Calculations on aqueous [W(OH)4(H2O)2] (distorted octahedral, triplet) with B3LYP-D4/C-PCM with no outer waters yield a min. bond length (W-OH) of 1.959 angstrom, a longest W–OH bond length of 2.017 angstrom, a r$_{min}$(W–O$_{water}$) of 2.243 angstrom and a d$_{max}$(W–OH2) of 2.294 angstrom.

With B3LYP-D4/C-PCM with no outer waters, we obtain for aqueous [W(OH)5(H2O)]⁻ (distorted octahedral, triplet) a min. bond length (W-OH) of 1.958 angstrom, a longest W–OH bond length of 2.094 angstrom and a W–O distance to the aqua ligand of 2.318 angstrom.